DFT results

Q: What does DFT-HSE06 give for Ra₃SiO [Pnma]?
A: The mean atomic volume is 33.9 Å³/atom.